{"formula": "cubic barium difluoride", "case": "cesium-on-barium substitution, 25% Cs", "xc": "PBEsol+D3", "total spin magnetic moment of the cell [μ_B]": 1, "maximum local spin moment [μ_B]": 0.113}
{"formula": "tetragonal Ge1 Mg2 N4 Si1", "sg": "No. 82", "case": "neutral missing silicon atom, 40-atom cell", "xc": "PBEsol", "total spin magnetic moment of the cell [μ_B]": 4.001, "maximum local spin moment [μ_B]": 0.532}
{"formula": "orthorhombic O8 Si3 Sn1", "sg": "No. 65", "case": "neutral missing silicon atom (site 1 of 2), 24-atom cell", "xc": "PBE+D3", "total spin magnetic moment of the cell [μ_B]": 3.94, "maximum local spin moment [μ_B]": 0.478}
{"formula": "cubic NbFeSb (niobium iron antimonide)", "sg": "No. 216", "case": "neutral missing niobium atom, 24-atom cell", "xc": "r2SCAN", "total spin magnetic moment of the cell [μ_B]": 5, "maximum local spin moment [μ_B]": 1.940}